Simulation summary

Cu2TiWO6 in R3 by LDA+U => calculated electronic band gap 0.88 eV